DFT results

Formula  Space group  Method  Computed E_g [eV]  measured
tin niobate (SnNb2O6)  C2/c  HSE  2.50  optical gap 2.3 eV (powder, diffuse reflectance)